1. reaction RuCp2(g) → Ru(s) + 5 C2H2(g): RPBE//rev-vdW-DF2 (remark: this method missed its lab check, putting depositions too far uphill) ΔE<sub>elec</sub> of reaction 9.71 eV, ΔG<sub>rxn</sub> (200 °C, each gas at 1 bar) 5.88 eV, ΔG<sub>rxn</sub> (300 °C, each gas at 1 bar) 5.17 eV, ΔG<sub>rxn</sub> (400 °C, each gas at 1 bar) 4.46 eV
2. GaN, complex formed by a phosphorus dopant on a nitrogen site and an iron dopant on a gallium site, charge +1, spin 2, about C3v symmetry, nucleus: Ga with 4 N at 1.96 Å, 5.58 Å from the atom with the most spin: DD-PBE0 on HSE06 geometries (remark: may be spin-contaminated; the isotropic part lacks core polarization) isotropic hyperfine parameter a(⁶⁹Ga) -1.67 MHz, b(⁶⁹Ga) (axial hf term, A∥ = a + 2b) 0.08 MHz
3. oxidative addition of Si<sub>2</sub>H<sub>6</sub> at the Rh centre of Rh(Me-amd)(CO)<sub>2</sub> in the gas phase to yield Rh(Me-amd)(SiH<sub>3</sub>)<sub>2</sub>(CO)<sub>2</sub>, Me-amd: N,N'-dimethylacetamidinate: transition-state theory with Eckart tunneling on PBE0-D3(BJ)//ωB97X-D3(BJ) (remark: the same calculation in ωB97M-V missed its lab check on rates; may be far slower at low pressure) common logarithm of the high-pressure limiting rate coefficient in cm³ molecule⁻¹ s⁻¹ at 100 °C -20.7, common logarithm of the high-pressure limiting rate coefficient in cm³ molecule⁻¹ s⁻¹ at 200 °C -19.5, common logarithm of the high-pressure limiting rate coefficient in cm³ molecule⁻¹ s⁻¹ at 300 °C -18.7, common logarithm of the high-pressure limiting rate coefficient in cm³ molecule⁻¹ s⁻¹ at 400 °C -18.1
4. VSi<sub>2</sub> (P6<sub>2</sub>22, hexagonal), carbon interstitial, CH<sub>4</sub>/H<sub>2</sub> atmosphere at 1 bar per gas, in the absence of compound formation: RPBE on rescaled r2SCAN geometries (remark: not checked against measurements) log₁₀ solubility of C (C/host atomic ratio) at 100 °C -46.4, log₁₀ solubility of C (C/host atomic ratio) at 400 °C -23.6, log₁₀ solubility of C (C/host atomic ratio) at 800 °C -12.8
5. near-interfacial O vacancy in the am-Al<sub>2</sub>O<sub>3</sub>/ZnO(11-20) heterostructure, in ZnO, 3.8 Å from interface 1, bonded to 4 Zn atoms: DFT (r2SCAN) (remark: one site in one model; the same calculation in HSE06 missed its lab check) effective correlation energy U_eff at charge state +1 -0.70 eV
6. Cu3Al (Pmmn), free-standing 0.64 nm thick (010) film, with the a axis shorter than b, 5 atomic layers, both faces Al/Cu-terminated, 300 K, current along [001]: PBEsol on rescaled r2SCAN geometries (remark: not checked against measurements) conductance per unit width in the ballistic limit 8.03 G₀/nm, conductance per unit cross-section in the ballistic limit 0.970 ×10¹⁵ S/m², ratio of ballistic conductance per cross-sectional area to that of the bulk 1.01, conductivity ratio σ/σ<sub>bulk</sub> assuming equal, constant relaxation times 0.919
7. indium zinc oxide (amorphous, 2 In per 1 Zn), In atom (bonded to 6 O; 2.64 Å from the defect) at interstitial H (charge +1; as a hydroxyl; nearest metals Zn at 2.4 Å, In at 2.6 Å, Zn at 2.8 Å, In at 2.9 Å and In at 2.9 Å): DFT (r2SCAN) (remark: not checked against measurements; a learned potential made the glass; without the cell's charged background, about 0.2 eV higher per unit of positive charge; with the core hole its sign may differ) ΔE<sub>B</sub>(In 1s, initial state) with respect to the pristine-film In average 0.01 eV, In 1s binding energy shift without final-state effects, relative to the same atom in the absence of the defect 0.17 eV
8. Pd<sub>2</sub>Si (P-62m, hexagonal), vacancy-assisted yttrium migration, Pd-substitutional, in a pair with V_Pd, rich limits at Δμ<sub>i</sub> = 0 or zero vacancy formation energy, whichever is reached first, without other compounds: PBEsol on r2SCAN geometries (remark: the same calculation in r2SCAN missed its lab check; diffusion in real samples may be far faster) activation energy of diffusion with equilibrium vacancies, Pd-rich 2.91 eV, activation energy of diffusion with equilibrium vacancies, Si-rich 1.76 eV